{"compound": "triclinic CuFeBr2I2", "space_group": "P1, #1", "system": "-1% (010) biaxial strain", "method": "r2SCAN+rVV10", "electron band mass [m₀]": 4.40}